- InGaO3(0001)/LaFeO3(110) junction: r2SCAN+rVV10 W_sep 1.78 J/m^2, shortest nearest-neighbor distance across the interface 1.82 Å, interface dipole 0.715 eV
- BaTe3(100)/GaAs(110) stack, coincidence cell 4: r2SCAN+rVV10 with HSE06 band edges valence band offset ΔEv (positive if lower in GaAs) -0.560 eV, conduction band offset ΔEc (positive if lower in GaAs) -0.484 eV
- Cd(0001)/RbLaSe2(0001) junction: r2SCAN+rVV10 (remark: this method failed a lab check: work of separation) W_sep 0.217 J/m^2
- Sn(100) on CaMoO4(001) (scheelite structure): r2SCAN+rVV10 with HSE06 band edges n-type Schottky barrier height 0.665 eV
- CdCN2(01-12)/rhombohedral Al2O3(01-12) junction, coincidence cell 2: r2SCAN+rVV10 W_sep 1.24 J/m^2, shortest nearest-neighbor distance across the interface 2.00 Å, interface dipole -1.18 eV
- YScO3(100)/trigonal Si3N4(10-10) junction, coincidence cell 2: r2SCAN+rVV10 W_sep 3.67 J/m^2, shortest nearest-neighbor distance across the interface 1.64 Å, interface dipole -3.10 eV
- LaSeF(0001)/rhombohedral Al2O3(0001) junction: r2SCAN+rVV10 W_sep 1.36 J/m^2, shortest nearest-neighbor distance across the interface 1.73 Å, interface dipole -0.712 eV
- HfGe on SiGe(110): r2SCAN with HSE06 band edges n-type Schottky barrier height 0.750 eV, p-type Schottky barrier height 0.285 eV
- Na(110)/NdZn(110) junction: r2SCAN+rVV10 W_sep 0.892 J/m^2, shortest nearest-neighbor distance across the interface 3.18 Å, V_CPD -0.561 eV
- Cu2ZnSiS4(110)/Ca2Sn(101) stack: r2SCAN+rVV10 with HSE06 band edges valence band offset ΔEv (positive if lower in Ca2Sn) -1.93 eV, conduction band offset ΔEc (positive if lower in Ca2Sn) 0.395 eV
- cubic ZnS(110)/Rb3AuO(110) stack, coincidence cell 4: r2SCAN+rVV10 with HSE06 band edges valence band offset ΔEv (positive if lower in Rb3AuO) -2.98 eV, conduction band offset ΔEc (positive if lower in Rb3AuO) -0.546 eV
- tetragonal BO4Ta (I4_1/amd, No. 141): r2SCAN meta-GGA mass per unit volume 8.00 g/cm3, energy above the convex hull of competing phases -64 meV/atom, crystal binding energy relative to isolated atoms 7.14 eV per atom [lab value: density = 7.86 g/cm³ (behierite)]